Q: What does r2SCAN meta-GGA give for H at the fcc Cu Σ5 (310)[001] symmetric tilt GB (minimum-energy interstitial configuration, one solute per 0.81 nm²) (remark: this method missed its lab check)?
A: The segregation energy with respect to the interstitial solute in bulk Cu (negative if bound) is -0.23 eV.